Simulation summary

scalar-relativistic ωB97M-V gives an isolated Na⁰–Cs⁰ atom pair (lowest electronic state found, relative to the separate atoms) (remark: not checked against measurements) an interaction energy (0.2 Å apart) of 10571.2 eV, an interaction energy (0.25 Å apart) of 6520.1 eV, an interaction energy (0.3 Å apart) of 4339.7 eV, an interaction energy (0.4 Å apart) of 2141.7 eV, an interaction energy (0.45 Å apart) of 1550.8 eV and an interaction energy (0.5 Å apart) of 1152.2 eV.
scalar-relativistic MP2 gives an isolated Sr⁰–Mo⁰ atom pair (lowest electronic state found, relative to the separate atoms) (remark: not checked against measurements) an interaction energy (0.9 Å apart) of 311.7 eV, an interaction energy (1 Å apart) of 198.4 eV, an interaction energy (1.1 Å apart) of 126.8 eV, an interaction energy (1.2 Å apart) of 81.92 eV, an interaction energy (1.3 Å apart) of 53.52 eV and an interaction energy (1.4 Å apart) of 34.58 eV.
scalar-relativistic MP2 gives an isolated H⁰–Si⁰ atom pair (lowest electronic state found, relative to the separate atoms) (remark: not checked against measurements) an interaction energy (0.05 Å apart) of 2939.0 eV, an interaction energy (0.07 Å apart) of 1894.4 eV, an interaction energy (0.1 Å apart) of 1145.0 eV, an interaction energy (0.125 Å apart) of 811.6 eV, an interaction energy (0.15 Å apart) of 599.9 eV and an interaction energy (0.2 Å apart) of 357.9 eV.
scalar-relativistic CCSD(T) gives an isolated pair of neutral Sb and Pb atoms (lowest electronic state found, relative to the separate atoms) (remark: not checked against measurements) an interaction energy (0.9 Å apart) of 581.4 eV, an interaction energy (1 Å apart) of 369.1 eV and an interaction energy (1.1 Å apart) of 235.4 eV.
scalar-relativistic MP2 predicts that an isolated Ni⁰–Os⁰ atom pair (lowest electronic state found, relative to the separate atoms) (remark: not checked against measurements; lacks spin-orbit coupling, which matters here; less sure, as one determinant describes the pair poorly) has an interaction energy (1.6 Å apart) of 4.554 eV, an interaction energy (1.8 Å apart) of -0.715 eV and an interaction energy (2 Å apart) of -0.694 eV.
scalar-relativistic LDA predicts that an isolated Ca⁰–Br⁰ atom pair (lowest electronic state found, relative to the separate atoms) (remark: not checked against measurements) has an interaction energy (1.2 Å apart) of 55.55 eV, an interaction energy (1.3 Å apart) of 37.76 eV, an interaction energy (1.4 Å apart) of 25.53 eV, an interaction energy (1.5 Å apart) of 16.50 eV, an interaction energy (1.6 Å apart) of 10.03 eV and an interaction energy (1.8 Å apart) of 2.072 eV.
scalar-relativistic ωB97M-V predicts that an isolated Ti⁰–W⁰ atom pair (lowest electronic state found, relative to the separate atoms) (remark: not checked against measurements) has an interaction energy (0.3 Å apart) of 9128.1 eV, an interaction energy (0.35 Å apart) of 6087.5 eV, an interaction energy (0.4 Å apart) of 4155.5 eV, an interaction energy (0.45 Å apart) of 2897.2 eV, an interaction energy (0.5 Å apart) of 2072.0 eV and an interaction energy (0.6 Å apart) of 1129.7 eV.
scalar-relativistic MP2 predicts that an isolated pair of neutral Na and Co atoms (lowest electronic state found, relative to the separate atoms) (remark: not checked against measurements) has an interaction energy (0.5 Å apart) of 580.2 eV, an interaction energy (0.6 Å apart) of 327.4 eV, an interaction energy (0.7 Å apart) of 198.6 eV, an interaction energy (0.8 Å apart) of 124.9 eV, an interaction energy (0.9 Å apart) of 77.93 eV and an interaction energy (1 Å apart) of 48.00 eV.
scalar-relativistic ωB97M-V predicts that an isolated Cs⁰–Tl⁰ atom pair (lowest electronic state found, relative to the separate atoms) (remark: not checked against measurements; lacks spin-orbit coupling, which matters here) has an interaction energy (2 Å apart) of 9.668 eV, an interaction energy (2.2 Å apart) of 4.850 eV, an interaction energy (2.4 Å apart) of 2.264 eV, an interaction energy (2.6 Å apart) of 0.874 eV, an interaction energy (2.8 Å apart) of 0.154 eV and an interaction energy (3 Å apart) of -0.181 eV.
scalar-relativistic LDA predicts that an isolated C⁰–Sn⁰ atom pair (lowest electronic state found, relative to the separate atoms) (remark: not checked against measurements) has an interaction energy (0.15 Å apart) of 9851.7 eV, an interaction energy (0.2 Å apart) of 5766.5 eV, an interaction energy (0.25 Å apart) of 3599.5 eV, an interaction energy (0.3 Å apart) of 2357.9 eV, an interaction energy (0.35 Å apart) of 1620.8 eV and an interaction energy (0.4 Å apart) of 1162.3 eV.
scalar-relativistic CCSD(T) predicts that an isolated pair of neutral C and Ag atoms (lowest electronic state found, relative to the separate atoms) (remark: not checked against measurements) has an interaction energy (0.45 Å apart) of 795.3 eV, an interaction energy (0.5 Å apart) of 595.7 eV, an interaction energy (0.6 Å apart) of 336.0 eV, an interaction energy (0.7 Å apart) of 187.8 eV, an interaction energy (0.8 Å apart) of 107.0 eV and an interaction energy (0.9 Å apart) of 62.70 eV.
scalar-relativistic PBE0 predicts that an isolated Co⁰–As⁰ atom pair (lowest electronic state found, relative to the separate atoms) (remark: not checked against measurements) has an interaction energy (0.25 Å apart) of 9238.6 eV, an interaction energy (0.3 Å apart) of 6041.9 eV, an interaction energy (0.35 Å apart) of 4097.7 eV, an interaction energy (0.4 Å apart) of 2763.2 eV, an interaction energy (0.45 Å apart) of 1925.6 eV and an interaction energy (0.5 Å apart) of 1388.6 eV.